Simulation summary

compound  space group  system  method  result
TlIn5GaO9F3  P1  vacant F site  the study of a defect in DD-RSH-CAM (with r²SCAN+rVV10's lattice and size correction)  DD-RSH-CAM acceptor transition level of the defect relative to the valence band maximum 3.65 eV; distance of the deepest V_F defect level from a band edge, calculated with DD-RSH-CAM 0.16 eV; depth of the defect donor level below the conduction band edge (DD-RSH-CAM functional) 0.16 eV
Ga11AlO18  Cm  H interstitial  the study of a defect in DD-RSH-CAM (with r²SCAN+rVV10's lattice and size correction)  DD-RSH-CAM acceptor transition level of the defect relative to the valence band maximum 5.53 eV; DD-RSH-CAM depth of the defect's deepest level from the nearer band edge 0.47 eV; DD-RSH-CAM donor level of H_i below the conduction band minimum 0.47 eV; ΔE_form(H_i, q = +1, E_F = E_VBM) from DD-RSH-CAM with a H2(g) reservoir -3.44 eV
LiMgCdGaO4  Pc  interstitial H  the study of a defect in DD-RSH-CAM (with r²SCAN's lattice and size correction)  DD-RSH-CAM acceptor transition level of the defect relative to the valence band maximum 5.29 eV; DD-RSH-CAM depth of the defect's deepest level from the nearer band edge 0.31 eV; DD-RSH-CAM donor level of H_i below the conduction band minimum 0.31 eV; ΔE_form(H_i, q = +1, E_F = E_VBM) from DD-RSH-CAM with a H2(g) reservoir -3.46 eV
KNbO2  P-6m2  O vacancy  the study of a defect in DD-RSH-CAM (with r²SCAN's lattice and size correction)  DD-RSH-CAM acceptor transition level of the defect relative to the valence band maximum 1.27 eV; DD-RSH-CAM depth of the defect's deepest level from the nearer band edge 0.70 eV